DFT results

Ru(C₂H₅) + O → Ru(C₂H₄) + OH reaction with all species adsorbed on Ru(0001) | optB88-vdW//rev-vdW-DF2 (remark: the same calculation in rev-vdW-DF2 missed its lab check) | activation barrier from the separately adsorbed reactants: 1.08 eV
the reaction cyclo[C(CH2)CHCHCHCH]* + O* → cyclo[C(CH)CHCHCHCH]* + OH* on Ir(111) | RPBE//rev-vdW-DF2 | activation barrier from the separately adsorbed reactants: 1.60 eV
the reaction RhCl(PF3)2* + Zn(C2H5)* → Rh(PF3)2* + Zn(C2H5)Cl* on Rh(111) | optB88-vdW//rev-vdW-DF2 (remark: the same calculation in rev-vdW-DF2 missed its lab check; only an estimate, as no saddle converged; a reactant or product has no intact minimum) | activation barrier from the separately adsorbed reactants: 0.53 eV
MoO₂Cl₂* + AlH₃* → AlH₃Cl* + MoO₂Cl* on Mo(110) | rev-vdW-DF2 (remark: this method missed its lab check; only an estimate, as no saddle converged) | activation barrier from the separately adsorbed reactants: 1.51 eV